DFT results

When orthorhombic HfW₂C₂ (Immm) is calculated with DFT (PBEsol) (remark: without LO-TO splitting), the highest-frequency Γ mode without LO–TO splitting is 691 cm-1.
We ran hybrid DFT (HSE06) on monoclinic CoInSi (P2₁/m) (remark: without LO-TO splitting) and found that its highest-frequency Γ mode without LO–TO splitting is 411 cm-1.
We ran PET-OMat-S (machine-learned potential) on tetragonal Ta₄W (I4/m) (remark: without LO-TO splitting) and found that its highest-frequency Γ mode without LO–TO splitting is 157 cm-1.
When orthorhombic YAlO₃ (Pnma) (+2.4% uniaxial strain along [100]) is calculated with r2SCAN+D3(BJ) (remark: without LO-TO splitting), the highest-frequency Γ mode without LO–TO splitting is 734 cm-1.
When rhombohedral RbLaIn₂I₆ (R3) is calculated with PET-MAD-S 1.6 (machine-learned potential) (remark: without LO-TO splitting), the highest-frequency Γ mode without LO–TO splitting is 118 cm-1.
We ran DFT (PBEsol) on tetragonal NiAuSn (I4/mmm) (-1.5% uniaxial strain along [100]) (remark: without LO-TO splitting) and found that its highest-frequency Γ mode without LO–TO splitting is 206 cm-1.
We ran PET-MAD-S 1.6+D3(BJ) (machine-learned potential) on MgHgS2 (R-3m) (remark: without LO-TO splitting) and found that its highest-frequency Γ mode without LO–TO splitting is 398 cm-1.
When cubic Ca₃MgO (Pm3̄m) is calculated with SevenNet-l3i5 (machine-learned potential) (remark: without LO-TO splitting), the highest-frequency Γ mode without LO–TO splitting is 231 cm-1.
We ran PET-MAD-S 1.6 (machine-learned potential) on rhombohedral CuIn₂ (R3̄m) (remark: without LO-TO splitting) and found that its highest-frequency Γ mode without LO–TO splitting is 175 cm-1.
We ran DFT (r2SCAN) on Ag9Li (P4/mmm) (on the lattice of Ag9Cu) (remark: without LO-TO splitting) and found that its highest-frequency Γ mode without LO–TO splitting is 355 cm-1.
We ran hybrid DFT (HSE06) on CsI2 (C2/m) (+4.5% shear strain between [010] and [100]) (remark: without LO-TO splitting) and found that its highest-frequency Γ mode without LO–TO splitting is 170 cm-1.
We ran vdW-DF2 on tetragonal ZnCdO₂ (P4/mmm) (+3.6% uniaxial strain along [001], other dimensions held) (remark: without LO-TO splitting) and found that its highest-frequency Γ mode without LO–TO splitting is 367 cm-1.